Within PBEsol, Ni2AgSn (P63/mmc) is found to have a room-temperature resistivity of 9.1 μΩ·cm.
Within PBEsol, TiSc2N2 (R-3m, #166) is found to have a room-temperature resistivity of 24.0 μΩ·cm.
Within PBEsol, RhPt3 (Pm-3m, #221) is found to have a room-temperature resistivity of 8.2 μΩ·cm.
Within r2SCAN, Ga3AgCa (I-4m2, #119) (on the lattice of CaMgGa3) is found to have a room-temperature resistivity of 16.9 μΩ·cm.
Within PBEsol, MoTaSi (P-62m, #189) is found to have a room-temperature resistivity of 56.3 μΩ·cm.
Sn2MoNb5 (P-4m2, #115) was studied in r2SCAN (remark: doubtful), where its room-temperature resistivity equals 181.9 μΩ·cm.
Cu5Rh (R32, #155) was studied in PBEsol, where its room-temperature resistivity equals 6.6 μΩ·cm.
Ti4C2GeZn (P-6m2, #187) was studied in PBEsol, where its room-temperature resistivity equals 22.7 μΩ·cm.
EuGe2-type BaSi2 (-1.6% uniaxial strain along [11-20]) was studied in PBEsol, where its room-temperature resistivity equals 26.6 μΩ·cm.
Al2Nb3ZrC2 (P3m1, #156) was studied in PBEsol, where its room-temperature resistivity equals 28.5 μΩ·cm.
Within r2SCAN, Al2Ir3Ta (P4/mmm, #123) is found to have a room-temperature resistivity of 5.7 μΩ·cm.
V2CSi (Pmn21, #31) was studied in r2SCAN, where its room-temperature resistivity equals 39.3 μΩ·cm.